r2SCAN meta-GGA run on 4H-SiC (space group P6₃mc) in which Al replaces 2.78% of the C atoms (1.3×10²¹ cm⁻³), neutral dopant in a periodic supercell, quasi-cubic site with 4 Si neighbors, undoped r2SCAN lattice parameters, 3m site symmetry, without SOC (remark: not checked against measurements; another form is close in energy, and other methods may prefer it; one dopant per cell can't show mixed charge states) finished: number of delocalized host-band carriers per dopant atom = 0.00
ωB97M-V//ωB97X-D3(BJ) run on gaseous SiHCl2SiCl2 (remark: not checked against measurements) finished: adiabatic ionization potential = 7.38 eV
optB88-vdW//r2SCAN+rVV10 run on clean C54-TiSi₂(001), reaction C3H9Si* + H2O → C3H10OSi + H* at a full inhibitor layer of (dimethylamino)trimethylsilane (bound by SiMe3(NMe2) → SiC3H9* + C2H6N*; 1.3 per nm²), slab cell with a surface area of 1.57 nm² (remark: r2SCAN+rVV10 missed its lab check on layers' densities and losses; the slab has a lower form) finished: ΔE_rxn (separated reactants → separated products) = -0.29 eV
optB88-vdW//r2SCAN+rVV10 run on a-SiO₂ (4.1 OH/nm²), reaction O-[C3H9Si]* + AlCl3 → O-AlCl2* + [C3H9Si]Cl at a full inhibitor layer of (dimethylamino)trimethylsilane (bound by SiMe3(NMe2) + H* → SiC3H9* + C2H7N; 2.8 per nm²), less one molecule per cell,, slab cell with a surface area of 1.45 nm² (remark: not checked against measurements; one patch of a glass that a learned potential made; the slab has a lower form) finished: apparent barrier (transition state vs. separated reactants) = 0.02 eV, activation energy from the adsorbed state = 1.51 eV, energy change of reaction from isolated reactants to adsorbed products = -0.64 eV, ΔE_rxn (separated reactants → separated products) = -0.39 eV
DFT (PBEsol) run on wurtzite AlN with Be on 8.33% of the cation sites and Ti on 8.33% of the cation sites, stress-free, one quasi-random Al40Be4Ti4N48 cell, single domain (remark: not checked against measurements) finished: stiffness coefficient C11 = 355 GPa, stiffness coefficient C12 = 138 GPa, stiffness coefficient C13 = 117 GPa, stiffness coefficient C33 = 303 GPa, stiffness coefficient C44 = 105 GPa
ωB97M-V/C-PCM//B3LYP-D4 run on oxidation of the Si–Ge bond in the SiGe cluster model SiH₂(OH)-Ge(SiH₃)₃ by H₂O₂ in aqueous solution, extra explicit H2O: 3, etchant: 1 mol/L, reaction type: multistep oxidation (remark: this method missed its lab check; the change with temperature is unreliable; ωB97M-V's barriers for Ge and SiGe are far above those from measured etch rates) finished: log10 of the pseudo-first-order Eyring rate constant per bond in s⁻¹ at 80 °C and 1 mol/L etchant = -2.3
r2SCAN meta-GGA run on amorphous Ga-Zn oxide (Ga:Zn = 1:5), Zn atom (bonded to 4 O; 3.70 Å from the defect) at an O vacancy holding two H (charge +2; as one H on metal and a hydroxyl; the missing O was bonded to 2 Ga and 1 Zn; nearest metals Ga at 1.4 Å, Zn at 1.9 Å, Ga at 2.3 Å, Zn at 3.6 Å and Zn at 3.6 Å) (remark: not checked against measurements; a learned potential made the glass; includes a lasting rearrangement of the glass; without the cell's charged background, about 0.2 eV higher per unit of positive charge; with the core hole its sign may differ) finished: initial-state Zn 1s binding energy relative to the average for zinc in the defect-free film = 0.46 eV, initial-state contribution to the Zn 1s binding energy shift, referenced to the same atom with no defect present = -0.14 eV
HSE06 hybrid DFT run on InGaZnO4 (space group P2/m), Li on Zn's site next to a vacancy of O, with its cations ordered, on the O site with 3 In + 1 Zn neighbours at a mean 2.12 Å, net spin 1 μB at charge 0 and 0 μB at charge -1 (remark: one charge is never the lowest (negative U); such values missed their lab check) finished: emission FWHM at 0 K for hole capture in charge state -1 = 0.44 eV
r2SCAN+rVV10 run on unpassivated RuAl(110) surface, etch step HF(g) → F (on 1 Al) + H (on 1 Al and 2 Ru) (HF breaking its H-F bond), A = 1.00 nm² per surface cell (remark: not checked against measurements; r2SCAN+rVV10's magnetism here may be an artefact) finished: activation barrier relative to the adsorbed state = 0.25 eV, energy of the transition state relative to the isolated reactants = -0.10 eV, reverse barrier = 1.72 eV
transition-state theory with Eckart tunneling on ωB97M-V//ωB97X-D3(BJ) run on gas-phase reaction Hf(CH3)2Cp2 + Si(OH)2(OSiH3)2 → Hf(OSi(OH)(OSiH3)2)(CH3)2Cp + CpH, second reactant: a molecular model of a geminal silanol; surface modeled: silica (remark: not checked against measurements; part of the path wasn't followed, so the barrier may be higher) finished: log10 rate constant (cm3 molecule-1 s-1, 100 °C, high-P limit) = -24.9, log10 rate constant (cm3 molecule-1 s-1, 200 °C, high-P limit) = -23.4, log10 rate constant (cm3 molecule-1 s-1, 300 °C, high-P limit) = -22.4, log10 rate constant (cm3 molecule-1 s-1, 400 °C, high-P limit) = -21.6
HSE06 hybrid DFT run on A15 Mo3Os (space group Pm-3n), r2SCAN structure finished: product of bulk resistivity and electron mean free path, ρ₀λ, for constant mean free path = 8.70 ×10⁻¹⁶ Ω m²
r2SCAN + T-matrix and Boltzmann transport run on zinc-blende SiC, Mg interstitial, q = +2, defect density 1×10²⁰ cm⁻³, without phonon-carrier scattering (remark: this method missed its lab check on dopants that give free carriers; the defect's scattering is probably a little low) finished: mean phonon-defect scattering rate at 2 THz (force-constant perturbation only) = 0.094 ns⁻¹, mean phonon-defect scattering rate at 3 THz (force-constant perturbation only) = 0.54 ns⁻¹, mean phonon-defect scattering rate at 4 THz (force-constant perturbation only) = 2.0 ns⁻¹, mean phonon-defect scattering rate at 6 THz (force-constant perturbation only) = 12 ns⁻¹, mean phonon-defect scattering rate at 8 THz (force-constant perturbation only) = 68 ns⁻¹, mean phonon-defect scattering rate at 12 THz (force-constant perturbation only) = 200 ns⁻¹
rev-vdW-DF2//r2SCAN+rVV10 run on a-Si₃N₄ (NH₂ areal density = 4.3 nm⁻², NH areal density = 4.3 nm⁻²), etch step (*N)2(*NH)SiF + HF(g) → (*N)2SiF2 + *NH2 (HF breaking the Si-N back bond (to *NH)), at the Si atom initially bonded to one F (1.61 Å) and three N (1.70, 1.78, 1.82 Å), 1.70 Å bond cleaved, 1.16 nm² surface cell (remark: not checked against measurements; one patch of a glass that a learned potential made; one site of one small amorphous model; the surface is metastable, as it has a lower form) finished: energy change on adsorption of the intact reactant (negative if bound) = -0.57 eV
r2SCAN-D4//ωB97X-D3(BJ) run on gaseous Mo(NtBu)2, name: bis(tert-butylimido)molybdenum (remark: not checked against measurements; a ground state's spin is unsure) finished: vertical IP = 6.22 eV, adiabatic ionization potential = 6.13 eV, vertical electron affinity EA_v = 0.96 eV, EA_adiab = 1.26 eV
r2SCAN ΔSCF run on amorphous In-Zn oxide (In:Zn = 1:3), O atom (of those within 4 Å) whose 1s level changes most at interstitial H (charge -1) (remark: not checked against measurements; a learned potential made the glass; without the cell's charged background, about 0.2 eV higher per unit of positive charge; some sites include a lasting rearrangement of the glass; most sites probably have a lower form) finished: ΔE_B(O 1s) relative to the O average in the defect-free film (mean of 16 sites) = -0.31 eV, shift in O 1s core-electron binding energy (ΔCEBE) from the O average of the film without defects, minimum of 16 sites = -0.89 eV, O 1s BE shift vs. the defect-free film's O mean (highest of 16 sites) = 0.59 eV, site-averaged oxygen 1s core-electron binding energy shift (ΔCEBE) for the 5 sites bonded to 2 indium and 2 zinc atoms, relative to the oxygen mean in the defect-free film = -0.32 eV, site-averaged oxygen 1s core-electron binding energy shift (ΔCEBE) for the 8 sites bonded to 1 indium and 3 zinc atoms, relative to the oxygen mean in the defect-free film = -0.19 eV
transition-state theory on rev-vdW-DF2//r2SCAN+rVV10 run on a-Al₂O₃ (7.2 OH/nm²), reaction Mo(CO)6 → Mo(CO)5* + CO at a full inhibitor layer of bis(dimethylamino)dimethylsilane (bound by SiMe2(NMe2)2 + H* → SiC4H12N* + C2H7N; 1.8 per nm²), less one molecule per cell,, 1.11 nm² surface unit cell, gas-phase pressure of 10 Pa (remark: not checked against measurements; an unconfirmed saddle; one patch of a glass that a learned potential made; the slab has a lower form; with estimated vibrations) finished: Arrhenius activation energy of the reaction from the adsorbed state at 250 °C = 1.11 eV, log10 of the rate constant from the adsorbed state in s⁻¹ at 250 °C = 1.4, log10 of the rate constant of the reverse reaction in s⁻¹ at 250 °C = 6.6, log10 of the reactive sticking coefficient at 250 °C = -10.0